Computed values

| formula | case | method | remark | result |
|---|---|---|---|---|
| SiH2(NEt2)2 adsorbed on Ru(0001), with a quarter layer of O in hcp hollows (2×2) | coverage 0.57 per nm², intact | r2SCAN+rVV10 | partly dissociated, with a bond stretched by over 18%; at best metastable, as a reacted form is lower in r2SCAN+rVV10; a bond of the surface opens | net Bader charge on the adsorbate 0.46 e; work function change on adsorption -1.14 eV |
| rutile TiO2 with 2 Al for Ti and 1 O vacancy in 16 formula units | lowest arrangement found, (101) film strained 50% of the way to the lattice of SnO2, space group P1, the ideal rutile cell's axes | DFT (LDA) | not checked against measurements; the rutile cell can't hold a distortion that may lower it; for one orientation of the dopants | lattice constant a 4.615 Å; lattice constant b 4.631 Å; lattice constant c 2.898 Å; volume per formula unit 30.94 Å³; largest deviation of a cell angle from 90° 2.3 degrees |
| dissociative (e,2e) reaction of gas-phase GaBrI leading to neutral GaI and the Br⁺ ion | - | B2GP-PLYP-D3(BJ)//ωB97X-D3(BJ) | not checked against measurements | thermochemical threshold energy at 0 K 13.34 eV |
| pristine molybdenum (110) substrate | C atom (in C2H6N; bonded to 3 H and N; one of 2 alike) of the adsorbed product of the step SiMe3(NMe2) → SiMe3* + NMe2*, coverage 0.89 × 10¹⁴ cm⁻² | r2SCAN ΔSCF on r2SCAN+rVV10 geometries | not checked against measurements; the product may have lower forms | core-level C 1s binding-energy shift (relative to C bonded to 3 H and N in gaseous SiMe3(NMe2), after adding the adsorbate-free surface's work function) -1.14 eV; initial-state part of the C 1s shift (relative to C bonded to 3 H and N in gaseous SiMe3(NMe2), after adding the adsorbate-free surface's work function) 1.53 eV; final-state (screening) part of the C 1s shift (relative to C bonded to 3 H and N in gaseous SiMe3(NMe2), after adding the adsorbate-free surface's work function) -2.67 eV |
| Si2Cl6 on the bare RuAl(110) surface | not dissociated, surface concentration 1.00E14 cm-2 | r2SCAN+rVV10 | at best metastable, as a reacted form is lower in r2SCAN+rVV10 | shortest bond from adsorbate Cl to surface Ru 2.56 Å; largest change in Si-Si bond length on adsorption 0.041 Å; largest change in Si-Cl bond length on adsorption 0.030 Å |
| amorphous multicomponent oxide with In, Ga and Zn cations in a mole ratio of 1:3:6 | Zn atom (bonded to 4 O; 3.65 Å from the defect) at an O vacancy holding one H (charge +1; as H on metal; the missing O was bonded to 1 In and 2 Zn; nearest metals Zn at 1.9 Å, In at 2.1 Å, Zn at 2.4 Å, Zn at 3.0 Å and Zn at 3.0 Å) | DFT-r2SCAN | such values missed their lab check; a learned potential made the glass | quadrupole coupling C_Q of ⁶⁷Zn 24.8 MHz; field-gradient asymmetry η 0.74 |
| otherwise H-passivated Si(001)-2×1 surface | reaction Si3H8(g) → Si2H5* + SiH3* (dissociative adsorption; Si2H5 goes to the Si atom and SiH3 to the Ge atom) at neighbouring atoms of two dimers in one row (bare Si and bare Ge), periodic surface cell, 2.36 nm² | rev-vdW-DF2//r2SCAN+rVV10 | not checked against measurements | adsorption energy before reaction (negative if bound) -0.83 eV; reaction energy (from the separated reactants to the product) -2.48 eV |
| substitutional F on the O site in amorphous In-Zn-O (In:Zn = 1:1) | charge +1, as a fluoride ion, with F bonded to Zn at 2.06 Å, Zn at 2.07 Å, In at 2.11 Å | DFT-r2SCAN | a learned potential made the glass | highest harmonic wavenumber of the defect's atoms, with the host held 392 cm-1; Bader charge of that F -0.79 e |